At the HSE06 level, a (010)-cut slab of Ca2PdAu (~9 Å thick, indexed on the ordered crystal's axes, outermost Au replaced by Pt) shows an electron work function of 3.01 eV. According to LDA, a (110)-cut slab of TiAu2Al (approximately 9 Å thick) has an electron work function of 4.63 eV. According to PBEsol, a (10-10)-oriented Y3Sb2S surface (P-3m1) (10.8-Å-thick slab) has an electron work function of 3.50 eV. According to HSE06, a (11-20)-oriented Cr4GeC2As surface (P-6m2) (7.3-Å-thick slab) (remark: doubtful) has an electron work function of 4.65 eV. At the rVV10 level, a sheet of SnZnS2 (P63mc) (2 layers) (remark: doubtful) shows an electron work function of 3.36 eV. According to HISS, a (001)-oriented Ni2Cu13 surface (P-1) (13.9-Å-thick slab) has an electron work function of 4.38 eV. At the r²SCAN level, a (001)-oriented Ti3W surface (Cmcm) (6.6-Å-thick slab) shows an electron work function of 4.45 eV. At the optB88-vdW level, the (110) surface of NbW4 (C2/m) (8.5 Å film) shows an electron work function of 4.65 eV. At the optB88-vdW level, a (101)-oriented Mg2Au3Bi surface (P4/mmm) (6.3-Å-thick slab) shows an electron work function of 4.02 eV. According to vdW-DF-cx, a (100)-oriented W2Al5 surface (P4/mbm) (4.6-Å-thick slab) has an electron work function of 4.18 eV. According to LDA, a neutral I vacancy in a sheet of Ca2MnI6 (36-atom cell) has an electron work function of 3.67 eV. At the LDA level, a (10-10)-oriented Rb2NaAs surface (P6_3/mmc) (9.3-Å-thick slab) shows an electron work function of 2.45 eV.